Simulation summary

When gaseous MgH(iPr)⁻ (doublet, anion of: hydrido(isopropyl)magnesium) is calculated with ωB97X-D3(BJ), the energy of zero-point vibrations is 2.591 eV.